Simulation summary

When HfCo₆Si₆ (P6/mmm, hexagonal) is calculated with DFT (PBEsol), the electronic DOS in a window of about ±0.4 eV centered on the Fermi energy is 0.612 states/eV per atom.